Computed values

| formula | symmetry | case | theory | substitution energy [eV] |
|---|---|---|---|---|
| Ru4Zn2SnGe | P4/mmm | Pb substituting for Sn, 1 in 4 | PBEsol | 1.6 |